Computed values

[r2SCAN+SOC] cubic IrCaLiH6 [F-43m, #216]: volume = 9.6 Å³/atom
[DFT-HSE06] V2PtS2Se4 [P3m1]: net moment = 0.24 μB/atom